Crystal  Symmetry  Case  Method  Remark  Result
ZrSi2(021) slab with one P atom substituted at the Zr site 1.1 Å below its Si-terminated surface  -  axes c < a < b, P relaxes off the site  BEEF-vdW on rescaled rev-vdW-DF2 geometries  the same calculation in rev-vdW-DF2 missed its lab check on pure metals; a whole plane shifted sideways, so it may depend on the slab's size; metastable, as a structure with a displaced host atom lies lower; reference state: metastable, as a structure with a displaced host atom lies lower  energy of the impurity at this site relative to the same kind of site 4.6 Å deep (negative means more stable here) -0.89 eV
gallium antimonide  F-43m, #216  substitutional In solute on the Ga site at a coherent (111) twin boundary, a rotation twin, charge 0  HSE06 on r2SCAN geometries  not checked against measurements  ΔE_seg (site adjacent to the fault plane, nearest position, negative = segregation favored) -0.019 eV
IrSi(011) slab with one In atom substituted at the Ir site 0.8 Å below its Si-terminated surface  -  axes b < a < c, In relaxes off the site  rev-vdW-DF2  this method missed its lab check on pure metals; reference state: a whole plane shifted sideways, so it may depend on the slab's size  energy of the impurity at this site relative to the same kind of site 3.5 Å deep (negative means more stable here) -1.38 eV
N in place of one Ti atom 2.2 Å below the TiN(100) surface  -  N relaxes off the site  BEEF-vdW on rescaled rev-vdW-DF2 geometries  the same calculation in rev-vdW-DF2 missed its lab check on pure metals; reference state: run without spin, though it may be magnetic  energy of the impurity at this site relative to the same kind of site 4.2 Å deep (negative means more stable here) -2.46 eV
rhodium  Fm-3m, #225  Au_Rh at the unstable stacking fault along the 1/6[11-2] slip path on (111)  PBEsol on r2SCAN geometries  not checked against measurements  ΔE_seg (site adjacent to the fault plane, nearest position, negative = segregation favored) -0.176 eV
Ru substituting for one Co atom at a depth of 3.0 Å in Co/Si-terminated CoSi(100)  -  -  BEEF-vdW on rescaled rev-vdW-DF2 geometries  the same calculation in rev-vdW-DF2 missed its lab check on pure metals  energy of the impurity at this site relative to the same kind of site 4.3 Å deep (negative means more stable here) -0.10 eV
aluminum nitride  P6_3mc, #186  Ga substituting for Al at the I2 intrinsic stacking fault on (0001), charge 0  PBEsol on r2SCAN geometries  not checked against measurements  ΔE_seg (site adjacent to the fault plane, nearest position, negative = segregation favored) -0.073 eV
nickel monoaluminide  Pm-3m, #221  substitutional Ru on the Al sublattice at an anti-phase boundary on (112), with a shift of 1/2[11-1]  RPBE on r2SCAN geometries  not checked against measurements; may be too low, as whole planes slid  ΔE_seg (site adjacent to the fault plane, nearest position, negative = segregation favored) -0.849 eV
NbSi2(10-12) slab with one P atom substituted at the Nb site 1.2 Å below its Si-terminated surface  -  P relaxes off the site  RPBE on rescaled rev-vdW-DF2 geometries  the same calculation in rev-vdW-DF2 missed its lab check on pure metals; reference state: metastable, as a structure with a displaced host atom lies lower  energy of the impurity at this site relative to the same kind of site 4.1 Å deep (negative means more stable here) -1.91 eV
platinum  Fm-3m, #225  iridium replacing platinum at the intrinsic stacking fault on the (111) plane  PBEsol on r2SCAN geometries  not checked against measurements  ΔE_seg (site adjacent to the fault plane, nearest position, negative = segregation favored) 0.025 eV; minimum segregation energy among sites near the fault, negative if attractive -0.019 eV
Cl_Si defect 0.6 Å beneath the Ni-terminated (100) surface of δ-Ni2Si  -  axes b < a < c, Cl relaxes off the site  RPBE on rescaled rev-vdW-DF2 geometries  the same calculation in rev-vdW-DF2 missed its lab check on pure metals; reference state: metastable, as a structure with a displaced host atom lies lower  energy of the impurity at this site relative to the same kind of site 3.5 Å deep (negative means more stable here) -3.44 eV
InAs  F-43m  Ge on In's site at the coherent twin boundary on (111), a rotation twin, charge +1  HSE06 on r2SCAN geometries  not checked against measurements  dopant segregation energy at the site closest to the fault plane, taken from the side of the polar fault with the lower dopant energy, negative values meaning segregation is favored 0.023 eV; dopant segregation energy at the most favorable site near the fault, taken from the side of the polar fault with the lower dopant energy, negative values meaning segregation is favored -0.004 eV
silicon carbide  P6_3mc, #186  interstitial helium at the (0001) quadruple Shockley stacking fault, (4,4) in Zhdanov notation,, 4H polytype, Zhdanov numbers counted towards the Si face, charge 0  PBEsol on rescaled r2SCAN geometries (VASP)  not checked against measurements  segregation energy at the most favorable site in or next to the fault (negative if bound) -0.004 eV
gallium nitride  P6_3mc, #186  Sn_Ga at the (10-10) IDB* inversion domain boundary, charge +1  PBEsol on r2SCAN geometries  not checked against measurements  ΔE_seg (site adjacent to the fault plane, nearest position, negative = segregation favored) 0.063 eV; minimum segregation energy among sites near the fault, negative if attractive -0.012 eV
tungsten  Im-3m, #229  substitutional Li solute on the W site at a coherent (112) twin boundary  r2SCAN  not checked against measurements; the reference site may not be converged  ΔE_seg (site adjacent to the fault plane, nearest position, negative = segregation favored) 0.190 eV; minimum segregation energy among sites near the fault, negative if attractive -0.282 eV
Si  Fd-3m  interstitial Li at the intrinsic stacking fault on (111), charge +1  r2SCAN (VASP)  not checked against measurements  segregation energy for the most stable site in the planar fault, with negative values meaning binding -0.146 eV
zinc oxide  P6_3mc, #186  Na_Zn at the PSF on the (11-20) plane, with a shift of 1/2[1-101], charge -1  HSE06 on r2SCAN geometries  not checked against measurements  ΔE_seg (site adjacent to the fault plane, nearest position, negative = segregation favored) -0.136 eV
zinc telluride  F-43m, #216  H interstitial at the (111) coherent twin boundary, a rotation twin, charge +1  PBEsol on r2SCAN geometries  not checked against measurements  minimum segregation energy over sites in the planar fault, for the side of the polar fault on which the defect has the lower energy, negative if bound to the fault -0.025 eV
molybdenum  Im-3m, #229  molybdenum vacancy at a coherent twin boundary with (112) as the twin plane  RPBE on r2SCAN geometries  not checked against measurements; the reference site may not be converged  ΔE_seg (site adjacent to the fault plane, nearest position, negative = segregation favored) 0.174 eV; minimum segregation energy among sites near the fault, negative if attractive -0.344 eV
Ag  Fm-3m  interstitial H at the intrinsic stacking fault on (111)  r2SCAN (VASP)  not checked against measurements  segregation energy for the most stable site in the planar fault, with negative values meaning binding -0.017 eV
indium phosphide  F-43m, #216  substitutional Te on the P sublattice at an anti-phase boundary on (110), after sliding sideways from the ideal structure, charge +1  PBEsol on r2SCAN geometries  not checked against measurements; the reference site may not be converged  ΔE_seg (site adjacent to the fault plane, nearest position, negative = segregation favored) 0.339 eV; minimum segregation energy among sites near the fault, negative if attractive 0.022 eV
ruthenium  Fm-3m, #225  interstitial nitrogen at an intrinsic stacking fault on the (111) plane  PBEsol on rescaled r2SCAN geometries (VASP)  not checked against measurements  segregation energy for the most stable site in the planar fault, with negative values meaning binding 1.029 eV; minimum segregation energy among sites near the fault, negative if attractive 0.101 eV
germanium  Fd-3m, #227  substitutional Hf solute on the Ge site at a coherent (111) twin boundary, charge 0  PBEsol on rescaled r2SCAN geometries (VASP)  not checked against measurements  ΔE_seg (site adjacent to the fault plane, nearest position, negative = segregation favored) -0.153 eV
RuAl  Pm-3m  Mo on Al's site at the antiphase boundary on (110), with a shift of 1/2[1-11], after sliding sideways from the ideal structure  RPBE on r2SCAN geometries  not checked against measurements  ΔE_seg (site adjacent to the fault plane, nearest position, negative = segregation favored) 0.087 eV; minimum segregation energy among sites near the fault, negative if attractive 0.026 eV
Zr  P63/mmc  Se on Zr's site at the I2 stacking fault on (0001)  RPBE on r2SCAN geometries  not checked against measurements  ΔE_seg (site adjacent to the fault plane, nearest position, negative = segregation favored) -0.474 eV
cadmium sulfide  P6_3mc, #186  Cu substituting for Cd at the I2 intrinsic stacking fault on (0001), charge -1  PBEsol on r2SCAN geometries  not checked against measurements  dopant segregation energy at the site closest to the fault plane, taken from the side of the polar fault with the lower dopant energy, negative values meaning segregation is favored 0.017 eV; dopant segregation energy at the most favorable site near the fault, taken from the side of the polar fault with the lower dopant energy, negative values meaning segregation is favored 0.002 eV
TaSi2(10-12) slab with one Sn atom substituted at the Ta site 0.8 Å below its Si-terminated surface  -  Sn relaxes off the site  RPBE on rescaled rev-vdW-DF2 geometries  the same calculation in rev-vdW-DF2 missed its lab check on pure metals; reference state: metastable, as a structure with a displaced host atom lies lower  energy of the impurity at this site relative to the same kind of site 4.2 Å deep (negative means more stable here) -3.21 eV
Cu  Fm-3m  interstitial B at the intrinsic stacking fault on (111)  PBEsol on r2SCAN geometries  not checked against measurements  segregation energy for the most stable site in the planar fault, with negative values meaning binding -0.144 eV
aluminum arsenide  F-43m, #216  substitutional Fe on the Al sublattice at an anti-phase boundary on (110), after sliding sideways from the ideal structure, charge 0  PBEsol on r2SCAN geometries  not checked against measurements  ΔE_seg (site adjacent to the fault plane, nearest position, negative = segregation favored) -0.389 eV
gallium arsenide  F-43m, #216  Sb_Ga at the (111) extrinsic stacking fault, charge 0  r2SCAN (VASP)  not checked against measurements  ΔE_seg (site adjacent to the fault plane, nearest position, negative = segregation favored) -0.176 eV; minimum segregation energy among sites near the fault, negative if attractive -0.182 eV; change in the fault energy per 1% of sites (of the Ga sites, estimated for a dilute random solution) -5.2 mJ/m²
scandium trialuminide  Pm-3m, #221  Ni replacing Sc at an intrinsic superlattice stacking fault with (111) fault plane, with a shift of 1/3[-1-12]  RPBE on r2SCAN geometries  not checked against measurements; the reference site may not be converged; a lower structure may be missing  ΔE_seg (site adjacent to the fault plane, nearest position, negative = segregation favored) -0.388 eV
indium nitride  P6_3mc, #186  Ca substituting for In at the I2 intrinsic stacking fault on (0001), charge -1  HSE06 on r2SCAN geometries  not checked against measurements  dopant segregation energy at the site closest to the fault plane, taken from the side of the polar fault with the lower dopant energy, negative values meaning segregation is favored 0.121 eV; dopant segregation energy at the most favorable site near the fault, taken from the side of the polar fault with the lower dopant energy, negative values meaning segregation is favored 0.049 eV